We ran r²SCAN+rVV10 on the (001) facet of CsGaPt5Te2 in P4/mmm, tetragonal (terminated at a different atomic plane) and found that its surface energy is 0.60 J m-2. We ran r²SCAN+rVV10 on the (01-13) surface of CdBr in P-3m1 and found that its surface energy is 0.23 J m-2. When the (001) surface of PtInCl7 in C222 is calculated with r²SCAN+rVV10, the surface energy is 0.11 J m-2. When the (111) facet of AlPt2Zr in Fm-3m, cubic is calculated with DFT (r2SCAN), the surface energy is 1.31 J m-2.